## tetragonal Nb₂PdO₆ (P4₂/mnm), transition: Néel
HSE06 fit to orders, Monte Carlo results
T_N from exchange constants fitted to HSE06 energies of spin configurations: 8 K